Calculated properties

fcc Au(111) grown on scheelite-type ZrGeO4(001) by r²SCAN+rVV10 → shortest distance across 2.61 Å, interface dipole 0.486 eV
cubic ScPt(111) grown on trigonal Sm2O2S(0001) by r²SCAN+rVV10 → shortest distance across 2.04 Å, interface dipole 1.52 eV
fcc Pd(100) grown on orthorhombic Sb2Se3(100) by r²SCAN+rVV10 → shortest distance across 2.40 Å, interface dipole -0.00532 eV
orthorhombic PtGeSe(010) grown on chalcopyrite CuAlTe2(001) by r²SCAN+rVV10 → shortest distance across 2.31 Å, interface dipole -0.427 eV
hexagonal Nb2AlC(0001) grown on orthorhombic SrBi2Ta2O9(110) by r²SCAN+rVV10 → shortest distance across 2.07 Å, interface dipole 1.01 eV
cubic CdS(100) grown on cubic GaAs(100), coincidence cell 2 by r²SCAN+rVV10 → shortest distance across 2.40 Å
cubic ScSb(100) grown on tetragonal ThOSe(001), coincidence cell 2 by r²SCAN+rVV10 → shortest distance across 3.22 Å, interface dipole -0.562 eV
hexagonal C(0001) grown on tetragonal CsN3(100) by r²SCAN+rVV10 → shortest distance across 3.04 Å, interface dipole -0.233 eV
P63/mmc Pt2B(0001) on Cmc21 Si2N2O(010) by r²SCAN+rVV10 → shortest distance across 2.08 Å, interface dipole -0.373 eV
tetragonal NbP(101) grown on cubic K2PtCl6(111) by r²SCAN+rVV10 → shortest distance across 2.36 Å, interface dipole -0.803 eV
bcc Ta(100) grown on monoclinic HfO2(11-1) by r²SCAN+rVV10 → shortest distance across 2.14 Å, interface dipole 0.293 eV
P63/mmc Lu(0001) on Fd-3m Ge(111) by r²SCAN+rVV10 → shortest distance across 2.80 Å, interface dipole -1.28 eV
cubic SrPd2(110) grown on tetragonal InGaP2(112) [zincblende (110)] by r²SCAN+rVV10 → shortest distance across 2.31 Å, interface dipole -1.01 eV
Fm-3m Au(100) on P4/nmm NdSF(001) by r²SCAN+rVV10 → shortest distance across 2.50 Å, interface dipole 0.163 eV
fcc Au(110) grown on cubic Ba2MgWO6(110), coincidence cell 3 by r²SCAN+rVV10 → shortest distance across 2.13 Å, interface dipole 0.571 eV
TiSi2(010) [Cmcm] grown on cubic GaP(100), coincidence cell 2 by r²SCAN+rVV10 → shortest distance across 2.34 Å, interface dipole -2.39 eV
fcc Al(110) grown on cubic Tl2PtCl6(110) by r²SCAN+rVV10 → shortest distance across 2.20 Å, interface dipole -1.26 eV
orthorhombic YGe(111) grown on trirutile MgTa2O6(101) by r²SCAN+rVV10 → shortest distance across 2.13 Å, interface dipole -0.0565 eV
cubic Mo3Ge(100) grown on tetragonal MgF2(110) by r²SCAN+rVV10 → shortest distance across 2.25 Å, interface dipole 0.0477 eV
hexagonal WB2(0001) grown on stannite Cu2CdGeTe4(001) by r²SCAN+rVV10 → shortest distance across 2.59 Å, interface dipole 0.251 eV
Pm-3m PdCu3(110) on I23 Bi12SiO20(110) by r²SCAN+rVV10 → shortest distance across 1.90 Å, interface dipole 0.463 eV
hexagonal NbSe2(0001) grown on wurtzite-stannite Cu2MgSiSe4(110) by r²SCAN+rVV10 → shortest distance across 2.70 Å, interface dipole 0.608 eV
Fm-3m Ag(111) on R-3m B(01-12), fit 4 by r²SCAN+rVV10 → shortest distance across 2.20 Å, interface dipole -0.437 eV
tetragonal V8N(110) grown on tetragonal AgAlSe2(101) by r²SCAN+rVV10 → shortest distance across 2.43 Å, interface dipole -0.685 eV